According to transition-state theory on RPBE with PBEsol's prefactor, a single Zr adatom at a square-microfacet (A-type) step on the Pd(111) surface (remark: the same calculation in r2SCAN+rVV10 missed its lab check on barriers; the adatom is metastable, as it's lower once it enters or rearranges the surface; the slab's magnetism may be an artefact; only a scale, as the barrier is under 3 kT) has a per-path rate constant for adatom hopping on the terrace at 25 °C of 2.6e+11 s⁻¹, a per-path rate constant for adatom hopping on the terrace at 100 °C of 4.3e+11 s⁻¹, a per-path rate constant for adatom hopping on the terrace at 250 °C of 7.5e+11 s⁻¹ and a per-path rate constant for adatom hopping on the terrace at 400 °C of 1e+12 s⁻¹.

At the transition-state theory on PBEsol with r²SCAN+rVV10's prefactor level, an individual Au adatom at the Ir(111) B-step with triangular microfacets (remark: the same calculation in r2SCAN+rVV10 missed its lab check on barriers) shows a per-path rate constant for adatom hopping on the terrace at 25 °C of 1.2e+09 s⁻¹, a per-path rate constant for adatom hopping on the terrace at 100 °C of 4.9e+09 s⁻¹, a per-path rate constant for adatom hopping on the terrace at 250 °C of 2.4e+10 s⁻¹ and a per-path rate constant for adatom hopping on the terrace at 400 °C of 5.7e+10 s⁻¹.

At the transition-state theory on RPBE with r²SCAN+rVV10's prefactor level, a lone Ta adatom at a step of Pt(100) whose edge runs along a close-packed row (remark: the same calculation in r2SCAN+rVV10 missed its lab check on barriers; the adatom is metastable, as it's lower once it enters or rearranges the surface) shows a per-path rate constant for adatom hopping on the terrace at 25 °C of 1.7e-21 s⁻¹, a per-path rate constant for adatom hopping on the terrace at 100 °C of 7.9e-15 s⁻¹, a per-path rate constant for adatom hopping on the terrace at 250 °C of 3.2e-07 s⁻¹ and a per-path rate constant for adatom hopping on the terrace at 400 °C of 0.0053 s⁻¹.

At the transition-state theory on PBEsol with r²SCAN+rVV10's prefactor level, an individual Pt adatom at the Au(111) B-step with triangular microfacets (remark: the same calculation in r2SCAN+rVV10 missed its lab check on barriers; the adatom is metastable, as it's lower once it enters or rearranges the surface) shows a per-path rate constant for adatom hopping on the terrace at 25 °C of 1e+10 s⁻¹ and a per-path rate constant for adatom hopping on the terrace at 100 °C of 2.9e+10 s⁻¹.

At the transition-state theory on RPBE with r²SCAN+rVV10's prefactor level, a lone In adatom at a step of W(110) whose edge runs along a close-packed row (remark: the same calculation in r2SCAN+rVV10 missed its lab check on barriers) shows a per-path rate constant for adatom hopping on the terrace at 25 °C of 3.8e+09 s⁻¹, a per-path rate constant for adatom hopping on the terrace at 100 °C of 1.4e+10 s⁻¹ and a per-path rate constant for adatom hopping on the terrace at 250 °C of 6e+10 s⁻¹.

At the transition-state theory on RPBE with PBEsol's prefactor level, a single Bi adatom at a B step (with a triangular microfacet) of Ru(0001) (remark: the same calculation in r2SCAN+rVV10 missed its lab check on barriers; only a scale, as the barrier is under 3 kT) shows a per-path rate constant for adatom hopping on the terrace at 400 °C of 7.5e+10 s⁻¹.

At the transition-state theory on PBEsol level, a single Ni adatom at a B step (with a triangular microfacet) of Hf(0001) (remark: the same calculation in r2SCAN+rVV10 missed its lab check on barriers) shows a per-path rate constant for adatom hopping on the terrace at 25 °C of 4.5e+08 s⁻¹, a per-path rate constant for adatom hopping on the terrace at 100 °C of 2.6e+09 s⁻¹, a per-path rate constant for adatom hopping on the terrace at 250 °C of 1.9e+10 s⁻¹ and a per-path rate constant for adatom hopping on the terrace at 400 °C of 5.9e+10 s⁻¹.

At the transition-state theory on PBEsol level, a single Al adatom at an W-substituted A-type step of Al(111), with every second edge atom replaced by W (remark: the same calculation in r2SCAN+rVV10 missed its lab check on barriers; the adatom is metastable, as it's lower once it enters or rearranges the surface; the added element's arrangement is assumed) shows a per-path rate constant for adatom hopping on the terrace at 25 °C of 1.9e+09 s⁻¹, a per-path rate constant for adatom hopping on the terrace at 100 °C of 9.1e+09 s⁻¹, a per-path rate constant for adatom hopping on the terrace at 250 °C of 5.4e+10 s⁻¹ and a per-path rate constant for adatom hopping on the terrace at 400 °C of 1.5e+11 s⁻¹.

According to transition-state theory on PBEsol, a lone Ti adatom at a step of Nb(110) whose edge runs along a close-packed row (remark: the same calculation in r2SCAN+rVV10 missed its lab check on barriers; functionals disagree on its spin; only a scale, as the barrier is under 3 kT) has a per-path rate constant for adatom hopping on the terrace at 400 °C of 1.2e+11 s⁻¹.

According to transition-state theory on PBEsol with r²SCAN+rVV10's prefactor, a single Rh adatom at an A step (with a square microfacet) of Re(0001) (remark: the same calculation in r2SCAN+rVV10 missed its lab check on barriers) has a per-path rate constant for adatom hopping on the terrace at 25 °C of 680 s⁻¹, a per-path rate constant for adatom hopping on the terrace at 100 °C of 60000 s⁻¹, a per-path rate constant for adatom hopping on the terrace at 250 °C of 9.9e+06 s⁻¹ and a per-path rate constant for adatom hopping on the terrace at 400 °C of 1.7e+08 s⁻¹.

At the transition-state theory on RPBE with r²SCAN+rVV10's prefactor level, a lone Au adatom at a step of Ag(100) whose edge runs along a close-packed row (remark: the same calculation in r2SCAN+rVV10 missed its lab check on barriers) shows a per-path rate constant for adatom hopping on the terrace at 25 °C of 54000 s⁻¹, a per-path rate constant for adatom hopping on the terrace at 100 °C of 1.8e+06 s⁻¹, a per-path rate constant for adatom hopping on the terrace at 250 °C of 9.6e+07 s⁻¹ and a per-path rate constant for adatom hopping on the terrace at 400 °C of 8.8e+08 s⁻¹.

At the transition-state theory on r²SCAN+rVV10 with PBEsol's prefactor level, a single Ti adatom at a B step (with a triangular microfacet) of Rh(111) (remark: this method missed its lab check on barriers; the slab's magnetism may be an artefact) shows a per-path rate constant for adatom hopping on the terrace at 25 °C of 1.7e+07 s⁻¹, a per-path rate constant for adatom hopping on the terrace at 100 °C of 1.9e+08 s⁻¹, a per-path rate constant for adatom hopping on the terrace at 250 °C of 3e+09 s⁻¹ and a per-path rate constant for adatom hopping on the terrace at 400 °C of 1.4e+10 s⁻¹.